First-principles data

| compound | system | functional | remark | C_Q (e²qQ/h) of ¹⁷O [MHz] | quadrupolar asymmetry parameter η_Q |
|---|---|---|---|---|---|
| amorphous InGaZnO4 of low density (4.75 g/cm³) | O atom (of a hydroxyl; neighbours Ga at 1.92 Å (which has 4 O), In at 2.21 Å (5 O); H at 0.992 Å; 0.99 Å from the defect) at interstitial H (charge -1; as a hydroxyl; nearest metals Ga at 2.5 Å, Zn at 2.7 Å, In at 2.8 Å, In at 3.1 Å and In at 3.1 Å) | HSE06 on r2SCAN geometries | such values missed their lab check; a learned potential made the glass; metals trap two of the electrons, and in HSE06 such forms are almost never as stable as charge +1; includes a lasting rearrangement of the glass | 6.58 | 0.61 |